DFT results

CoIr$_2$S$_4$ [Fd$\bar{3}$m, no. 227] by HSE06 → calculated E$_g$ (direct) 1.53 eV
InGeSe [R-3m] by HSE06 → calculated E$_g$ (direct) 0.75 eV
Cl$_8$InP [I$\bar{4}$, no. 82] by HSE06 → calculated E$_g$ (direct) 4.60 eV
omeiite (As$_2$Os) by HSE06 → calculated E$_g$ (direct) 1.59 eV
Ga$_3$GeP$_5$Zn [C222$_1$, no. 20] by r2SCAN → calculated E$_g$ (direct) 1.57 eV
AsSbTe$_3$ [C2/m, no. 12] by HSE06 → calculated E$_g$ (direct) 0.64 eV
Er$_4$F$_{21}$INa$_3$O$_3$Rb$_7$ [R3, no. 146] by HSE06 (remark: 4f levels left out) → calculated E$_g$ (direct) 6.53 eV
HfGeCl6 [R-3] by HSE06 → calculated E$_g$ (direct) 3.68 eV, calculated E$_g$ (with SOC) 3.52 eV
CuTa3O8 [Ibam] by HSE06 → calculated E$_g$ (direct) 2.60 eV
ScSbSe3 [Pnma] by HSE06 → calculated E$_g$ (direct) 1.77 eV, calculated E$_g$ (with SOC) 1.66 eV, crystallographic density D$_x$ 4.92 g cm⁻³, energy above the lowest-energy combination of other phases -2 meV atom⁻¹
paraelectric strontium bismuth tantalum oxide [I4/mmm, no. 139] by HSE06 → calculated E$_g$ (direct) 4.12 eV; vs expt.: SrBi2Ta2O9 (Cmc21): band gap 3.94 eV (photoconductivity)
In$_2$O$_9$Sc$_4$ [P$\bar{3}$c1, no. 165] by HSE06 → calculated E$_g$ (direct) 5.00 eV, crystallographic density D$_x$ 5.11 g cm⁻³, energy above the lowest-energy combination of other phases 50 meV atom⁻¹
gallium sesquiselenide [C2/m, no. 12] by HSE06 → calculated E$_g$ (direct) 2.91 eV, crystallographic density D$_x$ 4.00 g cm⁻³, energy above the lowest-energy combination of other phases 26 meV atom⁻¹; vs expt.: Ga2Se3 (α, sphalerite, F-43m): smallest direct gap 2.1 eV
Ba$_3$F$_4$Li$_2$Te$_2$ [I4/mmm, no. 139] by HSEsol → calculated E$_g$ (direct) 3.36 eV, crystallographic density D$_x$ 5.06 g cm⁻³, energy above the lowest-energy combination of other phases 40 meV atom⁻¹
CuBe2BS4 [I-42m] by HSE06 → calculated E$_g$ (direct) 3.51 eV, crystallographic density D$_x$ 3.22 g cm⁻³, energy above the lowest-energy combination of other phases 0 meV atom⁻¹
BaMgO$_2$ [P3$_1$21, no. 152] by HSE06 → calculated E$_g$ (direct) 4.82 eV